r2SCAN+rVV10 run on La3YS6 (R-3, #148), T = 300 K finished: lattice thermal conductivity along the a axis = 3.9 W/m-K, lattice thermal conductivity along [010] = 3.9 W/m-K, κph ∥ c = 3.1 W/m-K
r²SCAN run on K2Cu2ThS4 (C2/m, #12), T = 300 K finished: lattice component of thermal conductivity (κl) = 1.6 W/m-K, kL (no isotope scattering) = 1.6 W/m-K, lattice thermal conductivity at a grain size of 100 nm = 1.3 W/m-K, thermal diffusivity α (lattice only) = 0.94 mm²/s, isochoric heat capacity per unit volume = 1.69 MJ/(m³ K), heat-capacity-weighted anharmonic linewidth-to-frequency ratio in percent = 6.0